First-principles data

rhombohedral Ca$_{4}$N$_{2}$HBr in R$\bar{3}$m, no. 166 by TASK (remark: doubtful) -> harmonic mean of the directional hole effective masses 3.327 m₀
monoclinic C$_{8}$H$_{8}$Cl$_{4}$ in P2$_{1}$/c, no. 14 by PBEsol+D3 -> harmonic mean of the directional hole effective masses 1.992 m₀
CaC4O4 in I41/amd, +1.6% uniaxial strain along [100] by LAK (remark: doubtful) -> harmonic mean of the directional hole effective masses 3.191 m₀
monoclinic SiH$_{4}$ in C2/c, no. 15 by rev-vdW-DF2 -> harmonic mean of the directional hole effective masses 1.397 m₀, median optical excitation energy 8.344 eV
MgAl2O4 in R3m, -1.2% uniaxial strain along [11-20] by DFT-PBEsol (remark: doubtful) -> harmonic mean of the directional hole effective masses 3.180 m₀
trigonal MgHgZnS$_{3}$ in P3m1, no. 156 by DFT (LDA) -> harmonic mean of the directional hole effective masses 0.350 m₀
tetragonal CTe$_{2}$ in P4$_{2}$/mnm, no. 136, 2 GPa by TASK (remark: doubtful) -> harmonic mean of the directional hole effective masses 0.378 m₀
GeBr4 in C2/c, at 8 GPa by EV93 (remark: doubtful) -> harmonic mean of the directional hole effective masses 0.715 m₀
KYbO2 in R-3m, on the lattice of RbYbO2 by SCAN+rVV10 (remark: doubtful) -> harmonic mean of the directional hole effective masses 0.973 m₀
monoclinic C$_{4}$H$_{8}$N$_{2}$S$_{2}$ in C2/c, no. 15, 4 GPa by rVV10 -> harmonic mean of the directional hole effective masses 2.073 m₀
triclinic AgGaCl$_{4}$ in P$\bar{1}$, no. 2 by PBEsol+D3(BJ) (remark: doubtful) -> harmonic mean of the directional hole effective masses 4.915 m₀
tetragonal AgInSe$_{2}$ in P4$_{2}$/m, no. 84, +1% uniaxial deformation along [100] by HLE17 -> harmonic mean of the directional hole effective masses 1.757 m₀